intermetallic Pd3Al(101) surface in I4/mcm, No. 140, 8.9 Å film / r2SCAN / mean distance to the nearest neighbour: 2.506 Å / distance between the film's outermost nuclei: 6.960 Å / shortest distance between two atoms: 2.465 Å
HfGeN2O(010) surface in Cc, No. 9, 9.3 Å film / r2SCAN / mean distance to the nearest neighbour: 1.810 Å / distance between the film's outermost nuclei: 8.825 Å / shortest distance between two atoms: 1.743 Å
YSeO3F(010) surface in P21/m, No. 11, 7.0 Å film / HSE06 / mean distance to the nearest neighbour: 1.861 Å / distance between the film's outermost nuclei: 5.846 Å / shortest distance between two atoms: 1.681 Å
AgTeI in C2/m, (010) surface, 6.3 Å film / PBEsol / mean distance to the nearest neighbour: 2.693 Å / distance between the film's outermost nuclei: 4.726 Å / shortest distance between two atoms: 2.630 Å
intermetallic CaZn2Bi2(11-20) surface in P-3m1, No. 164, 9.1 Å film / r2SCAN / mean distance to the nearest neighbour: 2.832 Å / distance between the film's outermost nuclei: 7.508 Å / shortest distance between two atoms: 2.714 Å
Hf2PtSe3Te3 in Cm, sheet, 2 layers / HSE06+D3 / mean distance to the nearest neighbour: 2.631 Å / height between the outermost atoms: 10.10 Å / mean spacing of the layers: 6.458 Å
Cd2BeSeTe2(010) surface in Imm2, No. 44, 8.5 Å film / HSE06 / mean distance to the nearest neighbour: 2.545 Å / distance between the film's outermost nuclei: 7.197 Å / shortest distance between two atoms: 2.335 Å
barium palladium germanide Ba3Pd2Ge4, (110) surface slab, about 8 Å thick (on the ordered crystal's own axes), with Zn for the outermost Pd / PBEsol / mean distance to the nearest neighbour: 2.706 Å / height between the outermost atoms: 6.593 Å / distance from a replaced site to the nearest atom of the rest of the film: 2.410 Å
intermetallic Ta5Sn(010) surface in Cmmm, No. 65, 6.8 Å film / r2SCAN / mean distance to the nearest neighbour: 2.846 Å / distance between the film's outermost nuclei: 4.619 Å / shortest distance between two atoms: 2.798 Å
2H-YCuO2 in P63/mmc, (11-20) surface, 7.0 Å film / HSE06 / mean distance to the nearest neighbour: 1.895 Å / distance between the film's outermost nuclei: 5.171 Å / shortest distance between two atoms: 1.800 Å
FeCo3Pd3 in Imm2, (100) surface, 5.3 Å film / PBEsol / mean distance to the nearest neighbour: 2.437 Å / distance between the film's outermost nuclei: 4.070 Å / shortest distance between two atoms: 2.364 Å
intermetallic SrNiAl2(11-20) surface in R-3m, No. 166, 6.3 Å film / r2SCAN / mean distance to the nearest neighbour: 2.618 Å / distance between the film's outermost nuclei: 4.719 Å / shortest distance between two atoms: 2.333 Å
triclinic WCuO4(100) surface, 4.6 Å film / r2SCAN (remark: not the ground state) / mean distance to the nearest neighbour: 1.753 Å / distance between the film's outermost nuclei: 4.678 Å / shortest distance between two atoms: 1.718 Å
ZrHfSbAs(11-20) surface in P-3m1, No. 164, 7.7 Å film / r2SCAN / mean distance to the nearest neighbour: 2.671 Å / distance between the film's outermost nuclei: 6.341 Å / shortest distance between two atoms: 2.567 Å
RuCeAsO(101) surface in P4/nmm, No. 129, 3.6 Å film / PBEsol / mean distance to the nearest neighbour: 2.277 Å / distance between the film's outermost nuclei: 3.170 Å / shortest distance between two atoms: 2.202 Å
intermetallic MgHfZrPd(110) surface in P4mm, No. 99, 9.2 Å film / r2SCAN / mean distance to the nearest neighbour: 2.800 Å / distance between the film's outermost nuclei: 7.073 Å / shortest distance between two atoms: 2.693 Å
SnGeS2Se2 in P21/m, No. 11, free-standing 2D crystal, 3 layers / r2SCAN+rVV10 / mean distance to the nearest neighbour: 2.509 Å / height between the outermost atoms: 15.10 Å / mean spacing of the layers: 6.059 Å
Hf6CN5(010) surface in Cmmm, No. 65, 6.8 Å film / r2SCAN / mean distance to the nearest neighbour: 2.210 Å / distance between the film's outermost nuclei: 4.714 Å / shortest distance between two atoms: 2.126 Å
rubidium gold copper telluride Rb2AuCuTe2, (100) surface slab, about 8 Å thick (on the ordered crystal's own axes), with Cs for the outermost Rb / PBEsol / mean distance to the nearest neighbour: 2.909 Å / distance from a replaced site to the nearest atom of the rest of the film: 3.736 Å
intermetallic Sc2IrCo(110) surface in Fm-3m, No. 225, 4.4 Å film / r2SCAN / mean distance to the nearest neighbour: 2.599 Å / distance between the film's outermost nuclei: 2.387 Å / shortest distance between two atoms: 2.596 Å
NbSe4 in P4/mcc, (100) surface, 17.6 Å film / PBEsol / mean distance to the nearest neighbour: 2.564 Å / distance between the film's outermost nuclei: 15.56 Å / shortest distance between two atoms: 2.493 Å
sodium lithium niobium selenide NaLiNb2Se4 in P-3m1, No. 164, (10-10) surface plane, 12.1 Å film / r2SCAN / mean distance to the nearest neighbour: 2.632 Å / distance between the film's outermost nuclei: 11.52 Å / shortest distance between two atoms: 2.520 Å
InGa2As2Sb in Imm2, (100) surface, 6.3 Å film / r2SCAN / mean distance to the nearest neighbour: 2.515 Å / distance between the film's outermost nuclei: 5.028 Å / shortest distance between two atoms: 2.430 Å
Li4ZnN2 in R-3m, (11-20) surface, 9.0 Å film / HSE06 / mean distance to the nearest neighbour: 1.922 Å / distance between the film's outermost nuclei: 7.417 Å / shortest distance between two atoms: 1.830 Å